Calculated properties

HSE run on Ba2MoO6Th in I4/m finished: largest unsigned sphere-projected magnetic moment among molybdenum sites = 1.08 Bohr magnetons